Calculated properties

r2SCAN meta-GGA predicts that Mg4Nb2O9 (P-3c1) has a shear modulus of 80 GPa and a modulus of elasticity of 206 GPa. Measurements on ZrNiSn (F-43m) find a shear modulus of 75.1 GPa (half-Heusler, isotropic polycrystal, printed as c44, RUS) and a Young's modulus of 214 GPa (half-Heusler, polycrystal, RUS). r²SCAN+rVV10 predicts that zirconium nickel tin half-Heusler has a shear modulus of 83 GPa and a modulus of elasticity of 207 GPa. r2SCAN meta-GGA predicts that orthorhombic praseodymium gallate has a shear modulus of 90 GPa and a modulus of elasticity of 231 GPa. r²SCAN+rVV10 predicts that orthorhombic neodymium metaphosphate (C2221, #20) has a shear modulus of 30 GPa and a modulus of elasticity of 80 GPa. r²SCAN+D4 gives rhombohedral GaSiTe (R-3m, #166) a shear modulus of 23 GPa and a modulus of elasticity of 57 GPa. r2SCAN meta-GGA gives InGaSnO5 (P2/m) a shear modulus of 65 GPa and a modulus of elasticity of 170 GPa. r2SCAN meta-GGA predicts that Ba3NiO4 (R3c) has a shear modulus of 35 GPa and a modulus of elasticity of 92 GPa. r²SCAN+rVV10 predicts that trigonal Au2BiCa3 (P-3m1, #164) has a shear modulus of 21 GPa and a modulus of elasticity of 54 GPa. r2SCAN meta-GGA gives Zn3MnS4 (I-42m) a shear modulus of 30 GPa and a modulus of elasticity of 78 GPa. r²SCAN+D4 gives monoclinic cadmium hypophosphite (C2/c, #15) a shear modulus of 9 GPa and a modulus of elasticity of 24 GPa. r²SCAN+rVV10 predicts that melilite-type Be2Nd2O7Si has a shear modulus of 91 GPa and a modulus of elasticity of 232 GPa. r²SCAN+U gives tetragonal CrO6SbSn (P42nm, #102) a shear modulus of 110 GPa and a modulus of elasticity of 283 GPa. r²SCAN+D4 predicts that orthorhombic platinum sesquisulfide (Cmmm, #65) has a shear modulus of 30 GPa and a modulus of elasticity of 83 GPa. r²SCAN+rVV10 gives orthorhombic Al2BaS2Se2 (Cccm, #66) a shear modulus of 21 GPa and a modulus of elasticity of 53 GPa. r2SCAN meta-GGA predicts that tetragonal Ce5Si3 (I4/mcm, #140) has a shear modulus of 38 GPa and a modulus of elasticity of 94 GPa. r2SCAN meta-GGA gives hexagonal GeRuSc (P-62m, #189) a shear modulus of 91 GPa and a modulus of elasticity of 229 GPa.